Calculated properties

| formula | symmetry | case | method | remark | binding energy to the dislocation in charge state +1 (positive = attractive) [eV] |
|---|---|---|---|---|---|
| gallium arsenide | F4̄3m | interstitial copper at the 30° Shockley partial with an gallium core, Burgers vector 1/6⟨112⟩, line along ⟨110⟩, glide plane (111), core structure: glide set, with its core atoms paired along the line, one defect per 16.0 Å of line | dielectric-dependent r²SCAN hybrid on r²SCAN geometries | the same calculation in r2SCAN missed its lab check in Si; includes the potential of a charged line, which depends on the cell | 0.65 |